1. In3Al2BAs6 (space group P3m1, no. 156), at the lattice parameters of In3Al2BP6: DFT-r2SCAN calculated electronic band gap 0.0 eV